Calculated properties

clean Mo(110) surface, reaction Hhfac → C5HF6O2* + H* (by C-H scission; Hhfac = hexafluoroacetylacetone (enol)), 1.12 nm² cell by RPBE//r²SCAN+rVV10 (remark: not checked against measurements) -> adsorbed-product state energy with respect to the isolated reactants (with annealing of the surface) -1.41 eV
elementary step SiC* -> C* + Si* on the Ir(111) surface by RPBE//rev-vdW-DF2 (remark: not checked against measurements) -> reaction energy E_rxn, non-interacting separate adsorbates -0.49 eV
reaction RuO(hfac)* → Ru(hfac)* + O* on Ru(0001), hfac: hexafluoroacetylacetonate by r²SCAN+rVV10//rev-vdW-DF2 (remark: this method puts whole depositions too far uphill) -> reaction energy E_rxn, non-interacting separate adsorbates -0.39 eV
a-SiO2 slab with 4.1 surface OH per nm², reaction Ru(chd)(CO)3 → Ru(chd)(CO)2* + CO (Ru(chd)(CO)3 = tricarbonyl(1,3-cyclohexadiene)ruthenium), 1.45 nm² cell by rev-vdW-DF2//r²SCAN+rVV10 (remark: not checked against measurements; one patch of a glass that a learned potential made; the slab has a lower form) -> adsorbed-product state energy with respect to the isolated reactants 0.85 eV, E(separated products) − E(separated reactants) 0.96 eV, energy required to desorb the gaseous product 0.11 eV
SiHF* → SiF* + H* on Rh(111) by RPBE//rev-vdW-DF2 (remark: not checked against measurements) -> reaction energy E_rxn, non-interacting separate adsorbates -0.83 eV
CH2CC(a) → CHCC(a) + H(a) on the Al-terminated (110) face of Al3Ta by r²SCAN+rVV10//rev-vdW-DF2 (remark: not checked against measurements) -> reaction energy E_rxn, non-interacting separate adsorbates -0.12 eV